Formula, Symmetry, Case, Theory, Remark, DOS within ~0.2 eV of EF [states/eV per atom]
Zr3V3C4, P3m1, on the lattice of Zr3Ti3C4, PBEsol, doubtful, 0.564
Pb2CGe, P-4m2, -, PBEsol+SOC, -, 0.288